Calculated properties

tetragonal barium tin titanium oxide (Ba3SnTi2O9) in P4/mmm, No. 123 was studied in GGA-PBE (remark: doubtful), where its harmonic average of the effective mass of holes over crystal directions equals 1.380 m0.
Within GGA-PBE, monoclinic MgCdCu4Si2Se8 in Pm, No. 6 is found to have a harmonic average of the effective mass of holes over crystal directions of 0.357 m0.
Within GGA-PBEsol, LuY2O4Cl in P4/mmm (at 9 GPa) is found to have a harmonic average of the effective mass of holes over crystal directions of 1.134 m0.
Within GGA-PBEsol, trigonal magnesium zinc oxide (MgZn3O4) in P3m1, No. 156 ((0001)-plane biaxial strain: -1%) is found to have a harmonic average of the effective mass of holes over crystal directions of 0.631 m0, a strain energy of 1.685 meV atom⁻¹ and a half-trace of the in-plane stress tensor (compression negative) of -2.154 GPa.
tetragonal Mg2SnSiN4 in I-4, No. 82 ((100)-plane biaxial strain: -3%) was studied in DFT-LDA, where its harmonic average of the effective mass of holes over crystal directions equals 0.974 m0.
Within GGA-PBE, cubic HfO2 in Fm-3m, No. 225 is found to have a harmonic average of the effective mass of holes over crystal directions of 0.735 m0.
NaTaO3 in Pnma was studied in GLLB-SC, where its harmonic average of the effective mass of holes over crystal directions equals 2.315 m0.
RbCl in Pm-3m (-1% biaxial strain in the (110) plane) was studied in GGA-PBE (remark: doubtful), where its harmonic average of the effective mass of holes over crystal directions equals 1.410 m0.
orthorhombic lead yttrium indium selenide (Pb2YInSe5) in Cmc21, No. 36 was studied in GGA-PBEsol, where its harmonic average of the effective mass of holes over crystal directions equals 0.408 m0.
Within GGA-PBEsol, perovskite BaZrS3 ((010)-plane biaxial strain: -1.5%) is found to have a harmonic average of the effective mass of holes over crystal directions of 0.425 m0, a strain energy of 4.842 meV atom⁻¹ and a half-trace of the in-plane stress tensor (compression negative) of -2.034 GPa.
Within revTPSS, monoclinic barium strontium titanium oxide (BaSrTi2O6) in Pm, No. 6 (remark: doubtful) is found to have a harmonic average of the effective mass of holes over crystal directions of 1.196 m0.
Within TASK, monoclinic titanium platinum sulfide (TiPtS4) in P2/m, No. 10 is found to have a harmonic average of the effective mass of holes over crystal directions of 0.519 m0.